crystal; method; remark; result
AgAlS2(110) (I-42d)/CaZn2As2(10-11) (P-3m1); r2SCAN+rVV10; -; "W_sep 0.60 J/m^2; minimum distance across the interface d_min 2.35 Å; interfacial dipole energy 1.15 eV"
Te(10-10) (P3_121)/InSe(0001) (P6_3/mmc); r2SCAN+rVV10; -; "W_sep 0.24 J/m^2; minimum distance across the interface d_min 3.49 Å; interfacial dipole energy -0.10 eV"
Ba3P14(010) (P2_1/c)/NaI(100) (Fm-3m); r2SCAN+rVV10; -; "W_sep 0.22 J/m^2; minimum distance across the interface d_min 2.85 Å; interfacial dipole energy 0.42 eV"
Zr5Ge3(0001) (P6_3/mcm)/KYS2(0001) (R-3m); r2SCAN+rVV10; this method failed a lab check: work of separation; W_sep 0.96 J/m^2
V3B2(100) (P4/mbm)/Ni3Sn4(001) (C2/m); r2SCAN+rVV10; -; "W_sep 3.68 J/m^2; minimum distance across the interface d_min 2.05 Å; V_CPD -0.71 eV"
TaSe3(001) (P2_1/m)/Sr2TiO4(110) (I4/mmm); r2SCAN+rVV10; this method failed a lab check: work of separation; W_sep 0.57 J/m^2
Sc2S3(001) (Fddd)/InGaSb2(100) (P-4m2) [zincblende (110)]; r2SCAN+rVV10; -; "W_sep 0.38 J/m^2; minimum distance across the interface d_min 2.68 Å; interfacial dipole energy -0.02 eV"
YPt3(111) (Pm-3m)/Ta2O5(100) (C2/c); r2SCAN+rVV10; this method failed a lab check: work of separation; W_sep 1.39 J/m^2